## the reaction SiH3CH3* → CH3* + SiH3* on Si-terminated tetragonal WSi2(112)
optB88-vdW//rev-vdW-DF2 results
remark: the same calculation in rev-vdW-DF2 missed its lab check
activation energy from the adsorbed reactant: 1.32 eV
apparent activation energy relative to the gas-phase reactant: 0.95 eV

## the gas-phase ligand exchange SiBr4 + AlH3 → SiHBr3 + AlH2Br
PW6B95-D3(BJ)//ωB97X-D3(BJ) results
remark: not checked against measurements
TS enthalpy at 298 K relative to separated reactants (singlet pathway, step 1 of 2): -7.4 kJ/mol

## gas-phase reaction Sc(MeCp)3 → Sc(MeCp)2 + MeCp
CCSD(T)//PBE0-D3(BJ) results
remark: not checked against measurements
bond dissociation enthalpy, ΔH_298: 313.6 kJ/mol

## Al(N(CH$_3$)$_2$)Cl* → AlCl* + N(CH$_3$)$_2$* on the Al-terminated Al$_3$Ti(110) surface
optB88-vdW//rev-vdW-DF2 results
remark: this method puts whole depositions too far uphill
ΔE$_{rxn}$ (species adsorbed separately): 0.46 eV

## formation of H$_2$O and SiH(OH)(GeH$_3$)(OGeH$_3$) from H$_2$O$_2$ and SiH(OH)(GeH$_3$)$_2$ in aqueous solution, solutes in molecular (undissociated) form, 1 M in pure water, implicit solvation only
LC-ωPBE-D3(BJ)/SMD//B3LYP-D4 results
remark: checked against only a few measurements
change in Gibbs energy on reaction at 25 °C: -449.2 kJ/mol

## gas-phase dissociation AlMe2(PH3)⁻ → AlMe2⁻ + PH3
ωB97M-V//ωB97X-D3(BJ) results
remark: not checked against measurements
E$_{diss}$ at 0 K: 0.06 eV

## gaseous Al(hfac), name: (hexafluoroacetylacetonato)aluminium
B2GP-PLYP-D3(BJ)//ωB97X-D3(BJ) results
remark: not checked against measurements
VIE: 8.29 eV
adiabatic ionisation potential (AIP): 7.71 eV
vertical EA: 1.62 eV
electron affinity (adiabatic): 2.19 eV
vertical detachment energy (VDE) of the anion: 2.66 eV

## H-terminated Si$_{0.5}$Ge$_{0.5}$(100)-(2×1) surface with one H per dimer atom, etch step (*Ge)2(*SiH)GeH + CH3(g) → (*Ge)2(*SiH)Ge• + CH4(g) (CH3• taking H), lateral cell area of 1.22 nm²
HSE06-D3(BJ)//r2SCAN+rVV10 with a ωB97M-V cluster correction results
remark: r2SCAN+rVV10 missed its lab check on barriers; no saddle was found; one random arrangement of the alloy; semilocal DFT tends to lower or remove radicals' barriers
overall barrier including desorption (largest rise from any state to a later one): 0.16 eV

## reaction Ni(cyclo[CCHCHCHCH])* → Ni* + cyclo[CCHCHCHCH]* on Ni-terminated δ-Ni2Si(100) (axes b < a < c)
harmonic transition-state theory on r2SCAN+rVV10//rev-vdW-DF2 results
remark: the same calculation in rev-vdW-DF2 missed its lab check on barriers; the saddle has no imaginary mode on a rigid slab
log10 of the forward rate coefficient in s⁻¹ at 200 °C: 4.0
log10 of the forward rate coefficient in s⁻¹ at 300 °C: 5.4
log10 of the forward rate coefficient in s⁻¹ at 400 °C: 6.5
common logarithm of the rate constant of the back reaction in s⁻¹ per site, at 300 °C and unit coverages: 9.7

## N on O's site in amorphous In-Ga oxide (In:Ga = 2:1), at an O site originally bonded to Ga at 1.81 Å, In at 2.14 Å, In at 2.28 Å
r2SCAN results
remark: a learned potential made the glass; not checked against measurements, and a related check on crystals missed; a single hole may be bound too weakly; one site in one model
(0/+) charge transition level below the CBM: 0.94 eV
(−/0) charge transition level below the CBM: 0.04 eV
(0/+) charge transition level above the VBM: 0.70 eV
(−/0) charge transition level above the VBM: 1.60 eV

## β-Si$_3$N$_4$(0001) (OH: 6.0 nm⁻², NH: 6.0 nm⁻²), etch step (*N)SiF3 + HCl(g) → *NH + SiClF3(g) (HCl breaking the last Si-N back bond; once the site has reacted with 2 HF), periodic slab with a lateral area of 1.50 nm²
r2SCAN+rVV10 results
remark: one edge is a state of the slab's back; the reference surface relaxed to a lower form; the surface is metastable, as it has a lower form
calculated E$_g$ of the thin slab before reaction, surface states included: 4.61 eV
calculated HOMO–LUMO gap of the thin slab after the step (including surface states, any gaseous product removed): 4.64 eV

## one K adatom on free-standing monolayer 1H-MoS$_2$ with a 21.8° pentagon/heptagon tilt grain boundary (Mo-Mo bonded)
rev-vdW-DF2 on r2SCAN+rVV10 geometries results
remark: not checked against measurements
ΔE‡ for passage through the sheet, relative to the landing site: 7.60 eV

## amorphous SiO2 with 4.1 Si-CH3 per nm², Zr atom (in Cl3Zr; bonded to 3 Cl, and to O of the surface) of reacted ZrCl4 (split into Cl3Zr (on O) and Cl (on Si)), coverage 0.69 per nm²
r2SCAN ΔSCF on r2SCAN+rVV10 geometries results
remark: its lab check passed, but had no case like this; one small patch, and a learned potential made the glass; its calibration, in a metal, may not carry over; other products may be lower; less sure for a transition metal in a compound
Zr 3d5/2 XPS binding energy referred to the vacuum level of the surface before adsorption and calibrated to a single measured peak: 187.87 eV

## adlayer of CH$_3$ on silicon-terminated RhSi (011) of MnP prototype (lattice constants b < a < c), simulation cell of 1.58 nm² in the surface plane
rev-vdW-DF2 results
remark: not checked against measurements
mean adsorption energy per adsorbate at 8.8 per nm² (negative values mean binding): -2.12 eV
mean adsorption energy per adsorbate at 10.1 per nm² (negative values mean binding): -2.03 eV

## bare silicon (001) wafer surface, 2×1 reconstructed, reaction BH3(g) → BH2* + H* (dissociative adsorption; BH2 goes to the Si atom and H to the P atom) at the two atoms of one dimer (bare Si and bare P), 2.36 nm² slab cell
r2SCAN+rVV10 results
remark: this method missed its lab check on barriers; a lower path may exist
energy barrier measured from the adsorbed state: 1.05 eV
relative energy of the transition state (zero = separated reactants): -0.65 eV
reverse barrier height E$_b$,rev: 0.52 eV

## Al,Ta co-doped antipolar orthorhombic Pbca ZrO$_2$ with 12.5% Al and 12.5% Ta on the cation sites, zero external stress, random alloy modelled by one Zr$_{24}$Al$_4$Ta$_4$O$_{64}$ SQS
r2SCAN+rVV10 results
remark: not checked against measurements
shortest pseudocubic lattice parameter: 4.960 Å
intermediate pseudocubic lattice constant: 5.034 Å
longest pseudocubic lattice constant: 5.193 Å

## adsorbed SiCl$_4$ on clean Pnma NiSi(010), with b the shortest cell edge, coverage 0.89 per nm², reacted: split into SiCl3 (on Ni and Si) and Cl (on Si), 1 Si-Cl bond opened
vdW-DF2 results
remark: not checked against measurements; the thin slab distorts; the surface is metastable, as it has a lower form; other products may be lower
reactive adsorption energy from the gas (negative if exothermic): -1.42 eV

## hydroxylated m-ZrO$_2$(-111) slab carrying 4.5 bridging OH per nm², reaction C4H9S* + H* → BuSH at a full inhibitor layer of butanethiol (bound by BuSH + OH* → C4H9S* + H2O; 3.0 per nm²), lateral cell area: 1.33 nm²
transition-state theory on r2SCAN+rVV10 results
remark: this method missed its lab check on layers' densities and losses
250 °C desorption rate constant of the gaseous product, as log10(k/s⁻¹): 8.3

## amorphous In-Ga-Zn oxide (In:Ga:Zn = 1:1:4), O atom (bonded to 4 Zn; 3.06 Å from the defect) at an O vacancy holding one H (charge +1; as H on metal; the missing O was bonded to 4 Zn; nearest metals Zn at 1.9 Å, Zn at 2.1 Å, Zn at 2.4 Å, Zn at 2.8 Å and Zn at 2.9 Å)
r2SCAN results
remark: not checked against measurements; a learned potential made the glass; without the cell's charged background, about 0.2 eV higher per unit of positive charge; with the core hole its sign may differ
initial-state ΔBE(O 1s) vs. the O mean in the defect-free film: 0.04 eV
defect-induced initial-state shift in the O 1s binding energy of the same atom: -0.05 eV

## amorphous-phase HfOF$_2$, reaction Hf(hfac)* + 3 F* → Hf vacancy + HfF3(hfac)(g) at a top Hf atom (originally bonded to 6 F), lateral cell area of 1.39 nm²
RPBE//r2SCAN+rVV10 results
remark: not checked against measurements; a state may be metastable; one site of one small amorphous model
desorption energy of the volatile etch product: 0.60 eV

## displacement of one H$_2$O from aqueous [Ga(H$_2$O)$_6$]³⁺ by C$_4$H$_4$O$_4$²⁻ to form [Ga(C$_4$H$_4$O$_4$)(H$_2$O)$_5$]⁺, ligand, in any protonation state: succinate
PBE0-D3(BJ)/SMD//B3LYP-D4 with 12 explicit outer waters results
remark: the same calculation in ωB97M-V/SMD missed its lab check; the method's mean absolute error on like measurements is 2.2 log units
log10 of the association constant at 25 °C: 9.0

## amorphous InGaZnO4 of low density (5.53 g/cm³), O atom (bonded to 2 In, 1 Ga and 1 Zn; to 2 In and 1 Ga without the defect; 3.41 Å from the defect) at interstitial H (charge -1; as a hydroxyl; nearest metals Ga at 2.4 Å, In at 2.8 Å, In at 2.8 Å, Ga at 2.9 Å and Zn at 2.9 Å)
r2SCAN results
remark: such values missed their lab check; a learned potential made the glass; it may ionize in a larger cell; metals trap two of the electrons, and in HSE06 such forms are almost never as stable as charge +1; includes a lasting rearrangement of the glass
C_Q(¹⁷O): 4.05 MHz
EFG asymmetry parameter η: 0.41

## bond-breaking step CH$_2$OH* → CHOH* + H* on oxygen-precovered ruthenium (0001), 3.9 O nm⁻², simulation cell of 1.02 nm² in the surface plane
RPBE//rev-vdW-DF2 results
activation energy from the adsorbed reactant: 0.47 eV
reverse barrier referenced to the products adsorbed separately: 0.59 eV
transition-state destabilization relative to the clean surface, both energies referenced to the gas (positive = less stable): 0.39 eV

## bare Cu(111) surface, (cyclopentadienyl)tris(dimethylamido)hafnium adsorbed on a full inhibitor layer of benzenethiol (bound by PhSH → C6H5S* + ½ H2; 5.4 per nm²), less one molecule per cell,, lateral cell area: 1.48 nm²
optB88-vdW//r2SCAN+rVV10 results
remark: not checked against measurements
E$_{ads}$ of the molecule (negative = bound): -0.87 eV